DFT results

Calculations on cubic NiLi7 (Fm-3m) with PBEsol yield a ΔEf of 0.1 eV per atom. Calculations on monoclinic ordered ZnSe0.25S0.5Te0.25 (Cm) (ε_[100] = +1.2%, uniaxial) with r2SCAN (remark: without LO-TO splitting) yield a highest Γ-point phonon frequency of 294 cm^-1.